Relaxed structures from a DFT study of the reaction Sn* + 2 In(CH3)3(g) → [2 In in Sn's place, with 2 CH3 adsorbed]* + Sn(CH3)4(g) at a top Sn atom (originally bonded to 5 O) on bare rutile SnO2(110)

They can include metastable forms and reference structures, such as a clean host or a free molecule. Learned potentials proposed many of the starting structures, and made any amorphous part.

A slab (C2H6In2O96Sn47), relaxed in r2SCAN+rVV10 with the first 72 atoms held:
153
Lattice="11.7086 0 0 4.0184 10.9974 0 0 0 32.5" pbc="T T F"
O 7.163 0.916 6
O 9.784 2.749 6
O 12.405 4.582 6
O 3.318 6.415 6
O 5.939 8.248 6
O 8.56 10.081 6
Sn 5.852 0 7.164
Sn 8.473 1.833 7.164
Sn 11.095 3.666 7.164
Sn 13.716 5.498 7.164
Sn 4.628 7.331 7.164
Sn 7.25 9.164 7.164
O 9.682 0.104 7.285
O 4.644 1.728 7.286
O 12.303 1.937 7.285
O 7.265 3.561 7.286
O 3.216 3.77 7.285
O 9.886 5.394 7.286
O 5.837 5.603 7.285
O 12.507 7.226 7.286
O 8.458 7.436 7.285
O 3.42 9.059 7.286
O 11.079 9.269 7.285
O 6.041 10.892 7.286
Sn 11.706 0 7.57
Sn 2.619 1.833 7.57
Sn 5.24 3.666 7.57
Sn 7.861 5.498 7.57
Sn 10.482 7.331 7.57
Sn 13.104 9.164 7.57
O 7.163 0.916 8.616
O 9.784 2.749 8.616
O 12.405 4.582 8.616
O 3.318 6.415 8.616
O 5.939 8.248 8.616
O 8.56 10.08 8.616
O 11.706 0 9.556
O 2.619 1.833 9.556
O 5.24 3.666 9.556
O 7.861 5.499 9.556
O 10.482 7.332 9.556
O 13.103 9.165 9.556
Sn 7.163 0.916 10.634
Sn 9.784 2.749 10.634
Sn 12.405 4.582 10.634
Sn 3.317 6.415 10.634
Sn 5.939 8.248 10.634
Sn 8.56 10.081 10.634
O 9.226 0.756 10.745
O 5.099 1.077 10.744
O 11.847 2.589 10.745
O 7.72 2.91 10.744
O 2.76 4.421 10.745
O 10.341 4.743 10.744
O 5.381 6.254 10.745
O 12.962 6.576 10.744
O 8.002 8.087 10.745
O 3.875 8.409 10.744
O 10.623 9.92 10.745
O 6.496 10.242 10.744
Sn 1.308 0.916 10.898
Sn 3.929 2.749 10.898
Sn 6.551 4.582 10.898
Sn 9.172 6.415 10.898
Sn 11.793 8.248 10.898
Sn 14.414 10.081 10.898
O 11.706 0 12.166
O 2.619 1.833 12.166
O 5.24 3.666 12.166
O 7.861 5.498 12.166
O 10.482 7.331 12.166
O 13.104 9.164 12.166
O 7.119 0.913 12.727
O 9.794 2.761 12.715
O 12.411 4.569 12.705
O 3.316 6.397 12.718
O 5.966 8.27 12.729
O 8.549 10.102 12.762
Sn 8.473 1.833 13.947
Sn 11.101 3.675 14.008
Sn 13.7 5.494 13.993
Sn 4.632 7.34 13.955
O 9.642 0.161 14.12
O 12.255 1.984 14.129
O 7.302 3.513 14.128
O 9.919 5.339 14.139
O 5.801 5.665 14.121
O 12.552 7.178 14.135
O 3.455 9.002 14.132
Sn 7.271 9.179 14.076
Sn 9.847 10.981 14.079
O 4.668 1.693 14.236
Sn 2.596 1.831 14.209
Sn 5.254 3.683 14.2
O 3.19 3.818 14.175
O 8.424 7.489 14.164
O 11.041 9.32 14.164
O 6.071 10.844 14.168
Sn 7.865 5.505 14.252
Sn 10.488 7.328 14.264
Sn 13.101 9.169 14.254
Sn 15.714 10.992 14.252
O 7.199 0.949 15.298
O 9.769 2.749 15.328
O 12.425 4.571 15.304
O 3.332 6.394 15.323
O 5.899 8.233 15.321
O 8.554 10.078 15.467
O 2.522 1.861 16.248
O 5.273 3.774 16.242
O 11.66 0.023 16.276
O 7.838 5.47 16.276
O 10.518 7.273 16.28
O 13.15 9.16 16.272
Sn 7.204 0.907 17.268
Sn 9.769 2.776 17.319
Sn 3.296 6.464 17.296
Sn 5.913 8.283 17.298
O 5.198 1.084 17.426
Sn 3.995 2.679 17.356
In 12.344 4.641 17.359
O 7.888 8.074 17.494
O 10.681 9.998 17.465
O 6.454 10.231 17.531
O 9.203 0.848 17.624
O 7.704 2.865 17.639
O 3.911 8.382 17.621
Sn 8.581 10.05 17.615
Sn 1.249 0.927 17.704
O 11.775 2.619 17.683
Sn 6.549 4.621 17.723
O 10.261 4.675 17.68
O 5.306 6.311 17.656
Sn 9.138 6.421 17.721
O 13.051 6.588 17.677
Sn 11.801 8.269 17.71
Sn 14.406 10.101 17.74
O 2.817 4.499 17.832
O 0.006 0.007 18.933
O 2.727 1.983 18.855
O 5.109 3.594 18.888
O 7.793 5.533 18.934
O 10.437 7.39 18.875
O 13.091 9.206 18.911
C 8.6 10.134 19.761
In 3.282 3.734 19.917
H 8.53 9.115 20.138
H 9.541 10.571 20.093
H 7.758 10.739 20.09
H 2.45 5.704 21.515
C 2.501 4.629 21.67
H 13.214 4.225 21.838
H 3.151 4.399 22.51

A slab (C2H6In2O96Sn47), relaxed in r2SCAN+rVV10 with the first 72 atoms held:
153
Lattice="11.7086 0 0 4.0184 10.9974 0 0 0 32.5" pbc="T T F"
O 7.163 0.916 6
O 9.784 2.749 6
O 12.405 4.582 6
O 3.318 6.415 6
O 5.939 8.248 6
O 8.56 10.081 6
Sn 5.852 0 7.164
Sn 8.473 1.833 7.164
Sn 11.095 3.666 7.164
Sn 13.716 5.498 7.164
Sn 4.628 7.331 7.164
Sn 7.25 9.164 7.164
O 9.682 0.104 7.285
O 4.644 1.728 7.286
O 12.303 1.937 7.285
O 7.265 3.561 7.286
O 3.216 3.77 7.285
O 9.886 5.394 7.286
O 5.837 5.603 7.285
O 12.507 7.226 7.286
O 8.458 7.436 7.285
O 3.42 9.059 7.286
O 11.079 9.269 7.285
O 6.041 10.892 7.286
Sn 11.706 0 7.57
Sn 2.619 1.833 7.57
Sn 5.24 3.666 7.57
Sn 7.861 5.498 7.57
Sn 10.482 7.331 7.57
Sn 13.104 9.164 7.57
O 7.163 0.916 8.616
O 9.784 2.749 8.616
O 12.405 4.582 8.616
O 3.318 6.415 8.616
O 5.939 8.248 8.616
O 8.56 10.08 8.616
O 11.706 0 9.556
O 2.619 1.833 9.556
O 5.24 3.666 9.556
O 7.861 5.499 9.556
O 10.482 7.332 9.556
O 13.103 9.165 9.556
Sn 7.163 0.916 10.634
Sn 9.784 2.749 10.634
Sn 12.405 4.582 10.634
Sn 3.317 6.415 10.634
Sn 5.939 8.248 10.634
Sn 8.56 10.081 10.634
O 9.226 0.756 10.745
O 5.099 1.077 10.744
O 11.847 2.589 10.745
O 7.72 2.91 10.744
O 2.76 4.421 10.745
O 10.341 4.743 10.744
O 5.381 6.254 10.745
O 12.962 6.576 10.744
O 8.002 8.087 10.745
O 3.875 8.409 10.744
O 10.623 9.92 10.745
O 6.496 10.242 10.744
Sn 1.308 0.916 10.898
Sn 3.929 2.749 10.898
Sn 6.551 4.582 10.898
Sn 9.172 6.415 10.898
Sn 11.793 8.248 10.898
Sn 14.414 10.081 10.898
O 11.706 0 12.166
O 2.619 1.833 12.166
O 5.24 3.666 12.166
O 7.861 5.498 12.166
O 10.482 7.331 12.166
O 13.104 9.164 12.166
O 7.191 0.953 12.727
O 12.376 4.561 12.717
O 3.298 6.421 12.718
O 5.919 8.272 12.72
O 8.537 10.105 12.71
O 9.795 2.753 12.77
Sn 5.864 0.012 13.946
Sn 13.69 5.49 13.981
Sn 4.613 7.326 13.981
Sn 7.244 9.171 13.982
O 9.641 0.154 14.147
O 4.681 1.677 14.145
Sn 8.5 1.86 14.082
Sn 11.077 3.669 14.091
O 3.188 3.832 14.101
O 5.789 5.665 14.111
O 8.412 7.509 14.117
O 3.453 9.006 14.148
O 11.036 9.33 14.111
Sn 2.626 1.861 14.203
O 12.272 1.971 14.199
O 7.3 3.52 14.184
Sn 5.24 3.676 14.25
O 9.908 5.356 14.179
O 12.538 7.18 14.155
O 6.075 10.85 14.21
Sn 15.705 10.994 14.207
Sn 7.852 5.516 14.254
Sn 10.476 7.341 14.258
Sn 13.09 9.165 14.254
O 7.137 0.881 15.313
O 12.456 4.556 15.302
O 3.322 6.417 15.335
O 5.937 8.239 15.322
O 8.573 10.078 15.309
O 9.815 2.717 15.478
O 2.665 1.911 16.238
O 15.672 10.959 16.248
O 5.17 3.725 16.271
O 7.769 5.612 16.265
O 10.447 7.429 16.277
O 13.093 9.179 16.279
Sn 7.121 0.924 17.287
Sn 3.313 6.449 17.325
Sn 5.95 8.226 17.297
Sn 8.578 10.058 17.284
Sn 1.348 0.882 17.369
O 7.626 2.85 17.405
O 10.34 4.744 17.436
In 12.401 4.655 17.352
O 6.53 10.196 17.496
O 9.13 0.776 17.559
O 5.06 1.021 17.603
Sn 9.708 2.816 17.62
O 13.067 6.637 17.646
O 3.941 8.43 17.635
O 10.573 9.995 17.649
Sn 3.922 2.809 17.737
O 2.783 4.523 17.734
Sn 6.531 4.584 17.694
O 5.323 6.331 17.663
Sn 9.185 6.404 17.699
O 7.951 8.161 17.685
Sn 11.806 8.263 17.746
Sn 14.364 10.114 17.71
O 11.868 2.605 17.848
O 0.093 0.135 18.873
O 2.499 1.76 18.864
O 5.274 3.618 18.922
O 7.87 5.46 18.867
O 10.488 7.328 18.895
O 13.107 9.226 18.936
C 9.507 2.83 19.789
In 12.329 1.899 19.932
H 8.472 3.113 19.986
H 9.674 1.843 20.231
H 10.126 3.598 20.256
C 12.317 2.638 21.916
H 12.193 3.718 21.88
H 1.559 2.385 22.379
H 11.488 2.188 22.456

A slab (C2H6In2O96Sn47), relaxed in r2SCAN+rVV10 with the first 72 atoms held:
153
Lattice="11.7086 0 0 4.0184 10.9974 0 0 0 32.5" pbc="T T F"
O 7.163 0.916 6
O 9.784 2.749 6
O 12.405 4.582 6
O 3.318 6.415 6
O 5.939 8.248 6
O 8.56 10.081 6
Sn 5.852 0 7.164
Sn 8.473 1.833 7.164
Sn 11.095 3.666 7.164
Sn 13.716 5.498 7.164
Sn 4.628 7.331 7.164
Sn 7.25 9.164 7.164
O 9.682 0.104 7.285
O 4.644 1.728 7.286
O 12.303 1.937 7.285
O 7.265 3.561 7.286
O 3.216 3.77 7.285
O 9.886 5.394 7.286
O 5.837 5.603 7.285
O 12.507 7.226 7.286
O 8.458 7.436 7.285
O 3.42 9.059 7.286
O 11.079 9.269 7.285
O 6.041 10.892 7.286
Sn 11.706 0 7.57
Sn 2.619 1.833 7.57
Sn 5.24 3.666 7.57
Sn 7.861 5.498 7.57
Sn 10.482 7.331 7.57
Sn 13.104 9.164 7.57
O 7.163 0.916 8.616
O 9.784 2.749 8.616
O 12.405 4.582 8.616
O 3.318 6.415 8.616
O 5.939 8.248 8.616
O 8.56 10.08 8.616
O 11.706 0 9.556
O 2.619 1.833 9.556
O 5.24 3.666 9.556
O 7.861 5.499 9.556
O 10.482 7.332 9.556
O 13.103 9.165 9.556
Sn 7.163 0.916 10.634
Sn 9.784 2.749 10.634
Sn 12.405 4.582 10.634
Sn 3.317 6.415 10.634
Sn 5.939 8.248 10.634
Sn 8.56 10.081 10.634
O 9.226 0.756 10.745
O 5.099 1.077 10.744
O 11.847 2.589 10.745
O 7.72 2.91 10.744
O 2.76 4.421 10.745
O 10.341 4.743 10.744
O 5.381 6.254 10.745
O 12.962 6.576 10.744
O 8.002 8.087 10.745
O 3.875 8.409 10.744
O 10.623 9.92 10.745
O 6.496 10.242 10.744
Sn 1.308 0.916 10.898
Sn 3.929 2.749 10.898
Sn 6.551 4.582 10.898
Sn 9.172 6.415 10.898
Sn 11.793 8.248 10.898
Sn 14.414 10.081 10.898
O 11.706 0 12.166
O 2.619 1.833 12.166
O 5.24 3.666 12.166
O 7.861 5.498 12.166
O 10.482 7.331 12.166
O 13.104 9.164 12.166
O 7.172 0.921 12.718
O 9.795 2.756 12.729
O 12.404 4.581 12.711
O 3.313 6.396 12.725
O 5.943 8.234 12.719
O 8.565 10.068 12.716
Sn 8.486 1.839 13.995
Sn 11.112 3.67 14.014
Sn 13.702 5.486 14.016
Sn 4.619 7.322 13.983
Sn 7.249 9.159 13.983
Sn 9.874 10.996 13.976
O 4.684 1.666 14.134
O 7.304 3.508 14.148
O 9.912 5.34 14.146
O 12.552 7.18 14.125
O 3.459 9 14.129
O 11.039 9.322 14.148
O 6.087 10.831 14.135
O 9.648 0.162 14.157
O 12.267 1.979 14.156
Sn 5.238 3.659 14.246
O 3.182 3.818 14.151
Sn 7.861 5.494 14.236
O 5.805 5.656 14.16
Sn 10.497 7.323 14.229
O 8.421 7.487 14.171
Sn 2.619 1.83 14.26
Sn 13.107 9.165 14.253
Sn 4.023 10.988 14.252
O 7.155 0.915 15.316
O 9.772 2.779 15.349
O 12.386 4.601 15.323
O 3.33 6.417 15.337
O 5.935 8.247 15.324
O 8.558 10.08 15.324
O 10.525 7.296 16.247
O 2.642 1.81 16.282
O 5.252 3.649 16.267
O 7.868 5.484 16.285
O 13.115 9.15 16.273
O 4.044 10.942 16.272
Sn 7.158 0.892 17.294
Sn 9.792 2.707 17.343
Sn 3.336 6.399 17.327
Sn 5.931 8.26 17.302
Sn 8.558 10.082 17.304
In 12.423 4.574 17.4
O 9.171 0.773 17.537
O 5.143 1.012 17.621
O 11.771 2.579 17.585
O 7.75 2.839 17.561
O 5.397 6.308 17.615
Sn 9.19 6.44 17.592
O 7.963 8.125 17.577
O 3.929 8.338 17.636
O 10.578 9.943 17.578
O 6.546 10.179 17.635
Sn 1.298 0.925 17.718
Sn 3.932 2.757 17.744
O 2.826 4.494 17.654
Sn 6.544 4.55 17.676
O 13.065 6.572 17.673
Sn 11.833 8.228 17.734
Sn 14.419 10.068 17.718
O 10.279 4.634 17.903
O 2.613 1.834 18.9
O 5.316 3.615 18.906
O 7.903 5.478 18.913
O 10.457 7.307 18.855
O 13.078 9.223 18.909
O 15.72 10.988 18.894
H 10.056 1.839 19.827
H 8.297 2.048 20.101
In 9.363 4.593 20.228
C 9.288 2.428 20.342
H 9.475 2.236 21.402
H 11.019 6.359 21.409
H 9.362 6.966 21.464
C 9.986 6.088 21.614
H 9.887 5.713 22.632

A slab (C2H6In2O96Sn47), relaxed in r2SCAN+rVV10 with the first 72 atoms held:
153
Lattice="11.7086 0 0 4.0184 10.9974 0 0 0 32.5" pbc="T T F"
O 7.163 0.916 6
O 9.784 2.749 6
O 12.405 4.582 6
O 3.318 6.415 6
O 5.939 8.248 6
O 8.56 10.081 6
Sn 5.852 0 7.164
Sn 8.473 1.833 7.164
Sn 11.095 3.666 7.164
Sn 13.716 5.498 7.164
Sn 4.628 7.331 7.164
Sn 7.25 9.164 7.164
O 9.682 0.104 7.285
O 4.644 1.728 7.286
O 12.303 1.937 7.285
O 7.265 3.561 7.286
O 3.216 3.77 7.285
O 9.886 5.394 7.286
O 5.837 5.603 7.285
O 12.507 7.226 7.286
O 8.458 7.436 7.285
O 3.42 9.059 7.286
O 11.079 9.269 7.285
O 6.041 10.892 7.286
Sn 11.706 0 7.57
Sn 2.619 1.833 7.57
Sn 5.24 3.666 7.57
Sn 7.861 5.498 7.57
Sn 10.482 7.331 7.57
Sn 13.104 9.164 7.57
O 7.163 0.916 8.616
O 9.784 2.749 8.616
O 12.405 4.582 8.616
O 3.318 6.415 8.616
O 5.939 8.248 8.616
O 8.56 10.08 8.616
O 11.706 0 9.556
O 2.619 1.833 9.556
O 5.24 3.666 9.556
O 7.861 5.499 9.556
O 10.482 7.332 9.556
O 13.103 9.165 9.556
Sn 7.163 0.916 10.634
Sn 9.784 2.749 10.634
Sn 12.405 4.582 10.634
Sn 3.317 6.415 10.634
Sn 5.939 8.248 10.634
Sn 8.56 10.081 10.634
O 9.226 0.756 10.745
O 5.099 1.077 10.744
O 11.847 2.589 10.745
O 7.72 2.91 10.744
O 2.76 4.421 10.745
O 10.341 4.743 10.744
O 5.381 6.254 10.745
O 12.962 6.576 10.744
O 8.002 8.087 10.745
O 3.875 8.409 10.744
O 10.623 9.92 10.745
O 6.496 10.242 10.744
Sn 1.308 0.916 10.898
Sn 3.929 2.749 10.898
Sn 6.551 4.582 10.898
Sn 9.172 6.415 10.898
Sn 11.793 8.248 10.898
Sn 14.414 10.081 10.898
O 11.706 0 12.166
O 2.619 1.833 12.166
O 5.24 3.666 12.166
O 7.861 5.498 12.166
O 10.482 7.331 12.166
O 13.104 9.164 12.166
O 7.16 0.929 12.721
O 9.787 2.766 12.724
O 12.405 4.582 12.706
O 3.315 6.399 12.724
O 5.941 8.235 12.721
O 8.56 10.081 12.72
Sn 8.482 1.838 13.986
Sn 11.113 3.674 14.01
Sn 13.697 5.491 14.011
Sn 4.619 7.326 13.987
Sn 7.247 9.167 13.986
Sn 9.873 10.994 13.986
O 9.643 0.161 14.139
O 4.681 1.666 14.143
O 12.265 1.981 14.144
O 3.183 3.821 14.14
O 9.918 5.344 14.139
O 12.545 7.183 14.145
O 8.42 7.498 14.145
O 3.459 9.003 14.14
O 11.037 9.325 14.149
O 6.083 10.837 14.148
O 7.299 3.513 14.176
Sn 5.231 3.656 14.22
Sn 7.871 5.508 14.221
O 5.803 5.651 14.176
Sn 2.612 1.836 14.264
Sn 10.489 7.329 14.265
Sn 13.104 9.168 14.257
Sn 15.724 10.994 14.258
O 7.164 0.911 15.325
O 9.782 2.746 15.327
O 12.404 4.583 15.316
O 3.319 6.418 15.328
O 5.938 8.254 15.324
O 8.56 10.081 15.337
O 2.626 1.837 16.291
O 5.212 3.621 16.251
O 7.893 5.538 16.253
O 10.475 7.326 16.292
O 13.102 9.188 16.279
O 4.017 10.976 16.279
Sn 7.168 0.899 17.305
Sn 9.791 2.742 17.314
Sn 3.313 6.422 17.316
Sn 5.934 8.263 17.305
Sn 8.559 10.082 17.32
In 12.403 4.585 17.401
O 7.738 2.857 17.528
Sn 6.553 4.578 17.474
O 5.365 6.304 17.517
O 9.173 0.816 17.647
O 5.146 1.041 17.64
O 11.763 2.586 17.641
O 13.049 6.581 17.643
O 7.955 8.125 17.64
O 3.929 8.349 17.642
O 10.572 9.965 17.604
O 6.546 10.196 17.604
Sn 1.293 0.935 17.735
Sn 3.92 2.768 17.744
O 2.829 4.508 17.691
O 10.269 4.657 17.694
Sn 9.179 6.398 17.748
Sn 11.808 8.23 17.735
Sn 14.415 10.081 17.738
O 2.636 1.834 18.917
O 5.368 3.708 18.882
O 7.721 5.467 18.886
O 10.467 7.33 18.917
O 13.07 9.213 18.907
O 4.048 10.952 18.907
H 8.111 2.587 20.444
H 4.188 6.12 20.544
In 6.461 4.688 20.594
H 5.565 7.249 20.57
C 5.156 6.335 21.002
C 7.666 3.079 21.31
H 7.06 2.356 21.854
H 8.462 3.439 21.959
H 5.003 6.497 22.067
